{"compound": "cluster of 4 W atoms on Rh(111)", "system": "no chemical reaction with the support", "method": "PBEsol", "remark": "the same calculation in r2SCAN+rVV10 missed its lab check", "energy of the heaped or upright form less the flat-lying form [eV]": 1.08}
{"compound": "clean Si(001)-(2×1) surface", "system": "band of the Ge-H stretch of GeH bonded to three Si (one mode per cell) at the reacting site after the step AsH3(g) → AsH2* + H* (at neighbouring atoms of two dimers in one row (bare Si and bare Ge)), simulation cell of 2.4 nm²", "method": "PBEsol", "remark": "the product may have lower forms", "average length of the bonds undergoing the stretching vibration [Å]": 1.543}
{"compound": "gaseous YI2(OH)⁺", "system": "doublet, rearranged, cation of: hydroxodiiodoyttrium", "method": "ωB97X-D3(BJ)", "zero-point energy correction [eV]": 0.388, "lowest normal-mode frequency (harmonic) [cm^-1]": 69, "highest harmonic frequency ω_max [cm^-1]": 3927}
{"compound": "tantalum(III) nitride", "space_group": "P-6m2", "system": "free-standing [0001] NW (diameter 1.07 nm), Ta12N12 per period, 24 atoms in total", "method": "r2SCAN", "remark": "magnetic here, unlike the bulk, perhaps spuriously", "average bond length change upon relaxation from the ideal cut [%]": -2.0, "greatest width of the nanowire between atomic centres [Å]": 8.7}
{"compound": "amorphous InGaZnO4 (a-InGaZnO4)", "system": "O atom (bonded to 2 In and 1 Ga; 3.85 Å from the defect) at interstitial H (charge -1; as a hydroxyl; nearest metals Ga at 2.2 Å, Zn at 2.4 Å, Ga at 2.4 Å, In at 2.9 Å and Ga at 3.0 Å)", "method": "r2SCAN", "remark": "such values missed their lab check; a learned potential made the glass; metals trap two of the electrons, and in HSE06 such forms are almost never as stable as charge +1; includes a lasting rearrangement of the glass", "nuclear quadrupole coupling constant C_Q of ¹⁷O [MHz]": 5.41, "quadrupolar asymmetry": 0.67}
{"compound": "amorphous Si3N4 with surface densities of 4.3 NH2 and 4.3 NH per nm²", "system": "reaction [C5H7O2]* + HfCpCl3 → Cl* + [C5H7O2]Hf(C5H5)Cl2 (HfCpCl3 = trichloro(cyclopentadienyl)hafnium) at a full inhibitor layer of acetylacetone (enol) (bound by Hacac + NH2* → C5H7O2* + NH3; 3.4 per nm²), at a gas pressure of 10 Pa, in a 1.16 nm² simulation cell", "method": "transition-state theory on optB88-vdW//r2SCAN+rVV10", "remark": "not checked against measurements; from a constrained structure, not a true saddle; its edge-sharing tetrahedra may be unusually reactive; one patch of a glass that a learned potential made; the final products' energy is unknown; the slab has a lower form; with estimated vibrations", "log10(net TOF / s⁻¹) at 150 °C, without competing reactions": -41.9, "log10(net TOF / s⁻¹) at 250 °C, without competing reactions": -34.6, "log10(net TOF / s⁻¹) at 350 °C, without competing reactions": -29.7}
{"compound": "tetragonal P42/nmc HfO2 with Ce substituting 12.5% of the cations", "system": "unstressed, disorder represented by a single Hf28Ce4O64 quasirandom cell", "method": "LDA", "remark": "the tetragonal cell is distorted, and is tetragonal only on average", "minimum pseudocubic lattice parameter [Å]": 5.083, "median of the three pseudocubic lattice parameters [Å]": 5.088, "longest pseudocubic lattice parameter [Å]": 5.112}
{"compound": "neutral Tc atom interacting with a neutral La atom in vacuum", "system": "lowest potential curve found, separated-atom asymptote set to zero", "method": "scalar-relativistic PBE0", "remark": "not checked against measurements", "interaction energy at a separation of 0.35 Å [eV]": 8972.2, "interaction energy at a separation of 0.4 Å [eV]": 6189.7, "interaction energy at a separation of 0.45 Å [eV]": 4457.8, "interaction energy at a separation of 0.5 Å [eV]": 3293.8, "interaction energy at a separation of 0.6 Å [eV]": 1857.5, "interaction energy at a separation of 0.7 Å [eV]": 1068.5}
{"compound": "gas-phase ion-pair formation e⁻ + ScCl3(NHMe2) → ScCl3⁻ + HNMe2⁺ + e⁻", "method": "ωB97M-V//ωB97X-D3(BJ)", "remark": "not checked against measurements", "reaction threshold energy from thermochemistry at 0 K [eV]": 8.07}
{"compound": "N on O's site in amorphous In-Zn oxide (In:Zn = 2:1)", "system": "at an O site originally bonded to In at 2.04 Å, In at 2.05 Å, In at 2.11 Å, Fermi level at the conduction band minimum, against ½N2 and ½O2", "method": "DD-PBE0", "remark": "a learned potential made the glass; not checked against measurements, and a related check on crystals missed; one site in one model; includes a lasting rearrangement of the glass", "formation energy in charge state +1 [eV]": 5.73}
{"compound": "the first intermediate in the aqueous cleavage of the Si-N bond of Si(OH)2F-NHSiH3 (a cluster model of silicon nitride) by HF2⁻", "system": "3 further explicit waters, etchant at 1 mol/L, associative path; at this point: adduct", "method": "ωB97M-V/SMD//B3LYP-D4", "Si-N Wiberg bond order (bond to the leaving group)": 0.76, "q_IAO(central Si) [e]": 1.90, "net atomic charge of the leaving N from IAO population analysis [e]": -1.19}
{"compound": "initially bare m-HfO2(-111) after adsorption of 6.9 HF/nm²", "system": "cell area 1.31 nm²", "method": "r2SCAN+rVV10", "remark": "a rebuilt layer, which a real surface needn't reach; from a provisional projection", "ICOHP_avg,before of retained O–Hf back bonds for surface O that ends up bonded to 1 added H [eV]": -4.36, "mean ICOHP per intact O–Hf back bond in the modified surface, surface O carrying 1 added H [eV]": -3.21}